Calculated properties

a free-standing (111) film of 8 cation layers cut from polar orthorhombic (Pca21) Hf0.5Zr0.5O2, polar axis c, Hf and Zr in alternate planes, with 1 × (OH⁻ added on the positive face and H⁺ added on the negative face) per 45 Å² cell by one-shot HSE06 on r²SCAN+rVV10 orbitals and geometries (remark: not checked against measurements) => surface energy (mean of both faces, relative to the crystal and free H2O at 0 K) 0.95 J/m^2, E_form from bulk monoclinic P21/c and free molecular H2O at 0 K 234.5 meV per cation, bulk energy of the parent phase with respect to monoclinic P21/c bulk 66.1 meV per cation, formation energy per pair of surface charges from the clean film and H2O (negative when energetically favoured) -2.397 eV